According to transition-state theory on r²SCAN+rVV10, the reaction Si-O + HCl → Si-Cl + H-O of one molecule with one Si-O bond in amorphous SiO₂ with one OH group per six Si atoms (Si₃₆O₇₅H₆ model) (at one 1.61 Å bond picked for a low transition state, with the attacked Si bonded to 4 O, and the leaving O to 2 Si at an angle of 140° to the bond) (remark: not checked against measurements; the glass is a bond-switching model; the highest of 2 saddles; rough, as the saddle's unstable mode wasn't resolved; a higher saddle may lie on the way; no tunnelling or back reaction) has a log10 of the prefactor in s⁻¹ (including the zero-point term, 25 °C) of 10.0, a log10 of the rate constant in s⁻¹ (once the molecule is beside the bond, 400 °C) of 1.8, a log10 of the rate per bond in s⁻¹ (in equilibrium with the gas at 1 bar, 400 °C) of -1.0, a log10 of the prefactor in s⁻¹ (including the zero-point term, 400 °C) of 10.5, a log10 of the rate constant in s⁻¹ (once the molecule is beside the bond, 900 °C) of 5.7 and a log10 of the rate per bond in s⁻¹ (in equilibrium with the gas at 1 bar, 900 °C) of 1.7.
According to LAK on r²SCAN geometries, crystalline InGaZnO₄ (R3m) at a substitutional W doping level of 1.4×10²¹/cm³ (Ga-site fraction 11.1%) (crystal with Ga and Zn in separate layers, periodic array of neutral dopants, at the undoped r2SCAN lattice, site symmetry m, no spin-orbit coupling) (remark: the same calculation in HSE06 missed its lab check; another form is close in energy, and other methods may prefer it) has an optical effective mass along c (undoped host with as many electrons in rigid bands) of 0.518 m_e and an optical effective mass perpendicular to c (undoped host with as many electrons in rigid bands) of 0.444 m_e.
At the r²SCAN+rVV10 level, the reaction Ru(EtCp)2 → C14H17Ru* + H* (by C-H scission, on the surface's metal atoms; Ru(EtCp)2 = bis(ethylcyclopentadienyl)ruthenium) at a full inhibitor layer of 1,3-dimethylimidazol-2-ylidene (bound by IMe → C5H7N2* + ½ H2; 3.4 per nm²) on clean TiN(100) (1.78 nm² cell) (remark: not checked against measurements; its electronic state is in doubt) shows an activation barrier (from the adsorbed state) of 2.09 eV.
At the HISS level, Os on Si's site in beta-Si3N4 [P63/m] (net spin 0 μB at charge -2 and 1 μB at charge -3) (remark: one charge is never the lowest (negative U); the spin is unsure; such values missed their lab check) shows an emission width at 0 K (electron capture at charge -2) of 0.50 eV and an emission width at 0 K (hole capture at charge -3) of 0.58 eV.
According to r²SCAN + defect scattering theory, Re on Co's site in CoSi [P213] (remark: not checked against measurements; only the initial slope, as a whole at.% may add far less; it's magnetic in only some functionals) has a residual resistivity in the dilute limit of 744 μΩ cm per at.%.
At the HSE06 ΔSCF on r²SCAN+rVV10 geometries level, a surface Si atom (bonded to 3 Si, and to O of the adsorbate; 0.3 Å below the adsorbate-free surface's top heavy atom) beside intact adsorbed AlMe2(OiPr) on p(2×2) asymmetric-dimer reconstruction of clean Si(100) (coverage 0.85 per nm²) (remark: its lab check passed, but had no case like this; at best metastable, as a reacted form is lower) shows a core-level Si 2p3/2 binding energy (from the vacuum level of the adsorbate-free surface, calibrated to one measured line) of 105.17 eV and a core-level Si 2p3/2 binding-energy shift (relative to the substrate's own line) of 0.88 eV.
At the DFT (LDA) level, gallium-doped HfO₂ in the polar Pca2_1 phase, Ga on 18.8% of cation sites with compensating V_O on 4.69% of O sites (stress-free, one quasi-random Hf26Ga6O61 cell, uniform polarization reversal with oxygen crossing the cation planes, through Pbcm) (remark: the same calculation in r2SCAN+rVV10 missed its lab check; real films switch at far lower fields) shows an intrinsic coercive field from the path's steepest slope (forward) of 14.7 MV/cm and an intrinsic coercive field from the path's steepest slope (backward) of 19.8 MV/cm.
At the RPBE//rev-vdW-DF2 level, the reaction Rh(C2H4)2Cp(g) + 25/2 N2O(g) → Rh(s) + 2 C2H4(g) + 5 CO2(g) + 25/2 N2(g) + 5/2 H2O(g) (remark: this method missed its lab check, putting depositions too far uphill) shows an electronic reaction energy of -30.85 eV, a reaction free energy with each gas at 1 bar (200 °C) of -37.58 eV, a reaction free energy with each gas at 1 bar (300 °C) of -38.85 eV and a reaction free energy with each gas at 1 bar (400 °C) of -40.14 eV.
According to r²SCAN+rVV10, the band of the O-H stretch of hydrogen-bonded OH bonded to two Hf (3 modes per cell) at the reacting site before the step O-H* + HfCl4 → O-HfCl3* + HCl on hydroxylated m-HfO₂(001) with 7.6 bridging OH/nm² (1.1 nm² cell) has a mean length of the stretching bonds of 0.981 Å, a Cartesian force constant between the bond's two atoms (along the bond) of 40.7 eV/Å² and a hydrogen-bond length from H to O of 1.96 Å.
At the harmonic transition-state theory on optB88-vdW//rev-vdW-DF2 level, the decomposition CH₂CCHC(CH₂)O* → CH₂CCHCCH₂* + O* over Si-terminated PtSi(011), indexed with b < a < c (remark: the same calculation in rev-vdW-DF2 missed its lab check on barriers) shows a log10 of the forward rate constant in s⁻¹ (200 °C) of -3.6, a log10 of the forward rate constant in s⁻¹ (300 °C) of -0.6 and a log10 of the forward rate constant in s⁻¹ (400 °C) of 1.6.
At the DFT-PBEsol level, scandium-doped Hf₀.₅Zr₀.₅O₂ in the polar Pca2_1 phase, Sc on 12.5% of cation sites with compensating V_O on 3.12% of O sites ((001) film at +2% biaxial strain, one quasi-random Hf14Zr14Sc4O62 cell, single domain, axis 1 the long one and 3 along the polarization as counted from fluorite) (remark: not checked against measurements) shows an elastic constant C11 of 245 GPa, an elastic constant C22 of 332 GPa, an elastic constant C33 of 347 GPa, an elastic constant C23 of 104 GPa, an elastic constant C13 of 78 GPa and an elastic constant C12 of 71 GPa.
At the r²SCAN on HSE06 geometries level, a C_N center in boron nitride [No. 216] (charge 0, spin 1/2, about C3v symmetry, nucleus: N with 4 B at 1.53 to 1.58 Å, 2.62 Å from the atom with the most spin, mean of 3 alike) shows a quadrupole coupling eQVzz/h of ¹⁴N of 0.39 MHz and a net spin on the atom (in its Voronoi cell) of 0.040 electrons.
According to RPBE//r²SCAN+rVV10, an inhibitor layer of chlorotrimethylsilane (bound by SiMe3Cl → SiC3H8Cl* + ½ H2) on bare Ru(0001) (1.57 nm² cell) (remark: r2SCAN+rVV10 missed its lab check on layers' densities and losses; a denser layer of further products may form; a molecule has in effect broken; another form might fill its gaps) has a reaction energy per added molecule (from 0.6 to 1.9 per nm²) of 0.68 eV.
At the r²SCAN+rVV10 level, the reaction Mo(CO)6 → Mo(CO)5* + CO on hydroxylated m-ZrO₂(1̄11) with 4.5 bridging OH/nm² (1.33 nm² cell) shows a Bader charge of the reacting O atom at the transition state of -1.25 e, a Bader charge of the reacting Mo atom at the transition state of 1.46 e and a Bader charge of the reacting C atom at the transition state of 1.03 e.
According to PBE0-D3(BJ)/SMD//B3LYP-D4, the aqueous cleavage of the Ge-N bond of Ge(OH)3-NHGeH3 (a cluster model of germanium oxynitride) by OH⁻ (3 further explicit waters, etchant at 1 mol/L, associative path) (remark: this method missed its lab check) has a Gibbs energy barrier at 25 °C (largest rise from the reactants or any minimum reached first) of 31.7 kJ/mol and a log10 of the Eyring rate per bond in s⁻¹ (25 °C, 1 mol/L of etchant) of 7.2.
At the ωB97X-D3(BJ) level, gaseous CBrI2⁺ (singlet, cation of: bromodiiodomethyl radical) shows a zero-point energy of 0.164 eV.
According to HSE06 on r²SCAN geometries, an H atom (of a hydroxyl; nearest O at 0.977 and 2.00 Å; its O has Zn at 2.05 Å (which has 4 O), Zn at 2.05 Å (4 O), Ga at 2.19 Å (5 O)) at interstitial H (charge +1; as a hydroxyl; nearest metals Zn at 2.4 Å, Zn at 2.4 Å, Zn at 2.5 Å, Ga at 2.6 Å and Ga at 2.7 Å) in amorphous GaZnO_x (Ga/Zn = 1/1) (remark: such values missed their lab check, which had only other elements; a learned potential made the glass; includes a lasting rearrangement of the glass) has a quadrupole coupling C_Q of ²H of 0.259 MHz and a field-gradient asymmetry η of 0.07.
At the RPBE on r²SCAN geometries level, the superlattice intrinsic stacking fault on (111) in scandium trialuminide [No. 221] (with a shift of 1/3[-1-12], under 2% tensile biaxial strain in the plane) (remark: the same calculation in r2SCAN missed its lab check) shows a fault energy of 125 mJ/m².
At the PBE0-D3(BJ) level, gaseous HfCpCl3 shows a shortest Hf-C distance (centre to ligand) of 2.472 Å, a longest Hf-C distance (centre to ligand) of 2.480 Å, a Hf-Cl distance (centre to ligand) of 2.337 Å, an intrinsic atomic orbital charge on the central Hf of 1.23 e and a Bader charge on the central Hf of 2.35 e.
According to optB86b-vdW on r²SCAN geometries, vacancy-mediated Ni diffusion in tantalum(III) nitride [No. 187] (on N's site, paired with a vacancy of N) (remark: not checked against measurements; activation energies built on it missed their lab check) has a migration barrier (within the (001) plane) of 2.94 eV, a upper bound on the migration barrier (in all three dimensions) of 5.65 eV and a top of the highest hop in which the guest moves (above the lowest guest-vacancy pair) of 0.46 eV.
At the DFT-HSE06 level, a Fᵢ center in monoclinic diarsenic triselenide [No. 14] (remark: a lower state may be missing; this method missed its lab check) shows a transition level above valence band (+1/-1) of 0.74 eV and a transition level below conduction band (+1/-1) of 1.32 eV.
At the r²SCAN+rVV10 level, an O atom (bonded to C, and to Al of the surface) of intact adsorbed acetylacetone (enol) on bare AlN(10-10) (coverage 1.08 per nm²) (remark: at best metastable, as a reacted form is lower) shows a bond length O-C of 1.35 Å, a bond length O-Al (to the surface) of 1.76 Å and a height above the adsorbate-free surface's top heavy atom of 1.8 Å.
According to HSE06 ΔSCF on r²SCAN geometries, a Ga atom (with a share of the trapped electrons; neighbours O at 1.90, 1.91 and 2.09 Å; nearest metal Ga at 2.54 Å; 1.79 Å from the defect) at an O vacancy holding one H (charge -1; as H on metal; the missing O was bonded to 2 Ga and 1 Zn; nearest metals Ga at 1.2 Å, Ga at 1.8 Å, Zn at 2.5 Å, Ga at 3.3 Å and Ga at 3.3 Å) in amorphous GaZnO_x (Ga/Zn = 5/1) (remark: not checked against measurements; a learned potential made the glass; metals trap two of the electrons, and in HSE06 such forms are almost never as stable as charge +1; without the cell's charged background, about 0.2 eV higher per unit of positive charge) has a core-level Ga 2p binding-energy shift (relative to its element's mean in the defect-free film) of -0.97 eV.
According to HISS, the O-site Cl dopant in a-InGaZnO₄ (at an O site originally bonded to Ga at 1.92 Å, Zn at 1.94 Å, Zn at 1.99 Å, Zn at 2.06 Å) (remark: a learned potential made the glass; not checked against measurements; one site in one model) has a transition level below conduction band (+1/-1) of -0.91 eV.
According to B3LYP-D4/C-PCM with no outer waters, aqueous [Au(C3H4N2)(OH)] (linear, singlet, ligand bound by 1 ring N, protonated at ring N; ligand, in any protonation state: imidazole) has a N-H bond length of the most positive H of 1.019 Å, a zero-point energy of 225.2 kJ/mol and a coordination number of Au of 2.
According to TASK, a Si dangling bond (backed by two N and one O) with added O near the interface of SiO2 on Si3N4 (0.7 Å into the amorphous Si3N4 from interface 2) (remark: one site in one model; shallow levels aren't counted; a lower structure may be missing; the passivant also bonds to other atoms; probably a metastable form) has a stable charge across the gap of amorphous Si3N4 of -1 e.
According to rev-vdW-DF2//r²SCAN+rVV10, a full inhibitor layer of (diethylamino)trimethylsilane (bound by SiMe3(NEt2) + H* → SiC3H9* + C4H11N) on amorphous SiO2 with 4.1 OH per nm² (1.45 nm² cell, 2.8 molecules per nm²) (remark: r2SCAN+rVV10 missed its lab check on layers' densities and losses; one patch of a glass that a learned potential made; the slab has a lower form) has a mean reaction energy per molecule of -0.85 eV and a reaction energy of putting back the most weakly held molecule of -0.59 eV.
According to transition-state theory on RPBE-D3(0) on r²SCAN+rVV10 geometries, a single Ne atom interacting with a perfect free-standing monolayer of 1H-WS₂ (remark: not checked against measurements; rough, by a factor of ten or more; no tunnelling) has a log10 of the rate of crossing the barrier through the sheet in s⁻¹ (per opening, from the gas at 1 bar, 25 °C) of -153.8 and a log10 of the rate of crossing the barrier through the sheet in s⁻¹ (per opening, from the gas at 1 bar, 400 °C) of -64.8.
According to LAK on r²SCAN geometries, a Zn atom (bonded to 4 O; 3.91 Å from the defect) at interstitial H (charge -1; as H on metal; nearest metals Zn at 1.7 Å, Zn at 1.7 Å, Zn at 2.8 Å, Ga at 2.8 Å and Zn at 3.1 Å) in amorphous Ga-Zn oxide (Ga:Zn = 1:2) (remark: such values missed their lab check; a learned potential made the glass; usually not the lowest form at this charge) has a quadrupole coupling C_Q of ⁶⁷Zn of 28.9 MHz.
At the PBEsol on rescaled r²SCAN geometries level, cleavage through a sheet of Sn on Cu sites in the (100) plane of copper [No. 225] (3.92 Sn per nm² or 1 per 4 primitive cells of the plane, neutral cell, cut between atomic planes 1.79 Å apart) (remark: not checked against measurements) shows a change in the rigid work of separation per Sn atom (from the pure crystal's) of -1.06 eV, a peak traction (in rigid separation, estimated at r2SCAN's peak opening) of 20.6 GPa and a relative change in the peak traction (from the pure crystal's, estimated at r2SCAN's peak opening) of -17.2 %.
At the scalar-relativistic Hartree-Fock level, a two-atom system of uncharged O and Y in free space (lowest electronic state found, relative to the separate atoms) (remark: not checked against measurements) shows an interaction energy (0.45 Å apart) of 888.1 eV, an interaction energy (0.5 Å apart) of 662.5 eV, an interaction energy (0.6 Å apart) of 385.1 eV, an interaction energy (0.7 Å apart) of 224.2 eV, an interaction energy (0.8 Å apart) of 128.6 eV and an interaction energy (0.9 Å apart) of 72.92 eV.
At the ωB97M-V//ωB97X-D3(BJ) level, gaseous CH2SiH3 (name: silylmethyl radical) shows a C 2p share of the extra electron's orbital in the relaxed anion of 82 %, a H 1s share of the extra electron's orbital in the relaxed anion of 11 % and a root-mean-square radius of the extra electron's orbital in the relaxed anion of 1.6 Å.